the fcc Rh(111) / 3 atomic planes of Ta-terminated rock-salt TaN(111) / fcc Rh(111) junction (listed from the bottom up, matched at 4:3:4 surface cells, strained by up to 0.1%, each crystal's close-packed rows turned from the last one's by 30° then 30°, the two leads twinned) was studied in DFT (r2SCAN) (remark: an idealized interface), where its net Bader charge per unit area of the lower Rh equals -6.9 e/nm², its net sheet charge density of the TaN (Bader partitioning) equals 13.8 e/nm² and its top Rh net Bader charge per unit interface area equals -6.9 e/nm².
the fcc Rh(111)/bcc Mo(110)/fcc Rh(111) trilayer with a spacer 7 atomic planes thick (layers given from bottom to top, coincidence supercell of 6:5:6 surface cells, strain ≤ 3%, close-packed directions rotated by 19° then 19° from one crystal to the next, leads in twin orientation) was studied in DFT (r2SCAN) (remark: an idealized interface), where its net Bader charge per unit area of the lower Rh equals -4.2 e/nm², its Bader net charge per nm² of interface, Mo equals 8.4 e/nm² and its top Rh net Bader charge per unit interface area equals -4.2 e/nm².
the interface between fcc Rh(111) and FeB-type TiSi(010) (stacking from bottom to top, 15:3 coincidence cell, strain ≤ 1.9%, close-packed rows rotated by 8° from one crystal to the next) was studied in DFT (r2SCAN) (remark: an idealized interface; a lower structure may exist), where its net Bader charge per unit area of the lower Rh equals -6.2 e/nm² and its Q_Bader/A of the upper TiSi equals 6.2 e/nm².
the fcc Rh(111)/bcc Ta(110)/fcc Rh(111) trilayer with a spacer 2 atomic planes thick (bottom layer first, near-coincidence cell with 11, 9 and 11 surface unit cells, strain no more than 0.4%, twist angles between neighbouring crystals' close-packed directions θ1 = 5°, θ2 = 5°, parallel lead orientations (no twin)) was studied in DFT (r2SCAN) (remark: an idealized interface), where its net Bader charge per unit area of the lower Rh equals -6.5 e/nm², its Bader net charge per nm² of interface, Ta equals 13.0 e/nm² and its top Rh net Bader charge per unit interface area equals -6.5 e/nm².